- tetragonal SiS2 [I-42d], Re substituting for Si, 1 in 8: PBEsol net spin magnetisation per cell 0.998 Bohr magnetons, largest local spin magnetic moment μ_spin 0.593 Bohr magnetons, median optical transition energy 5.315 eV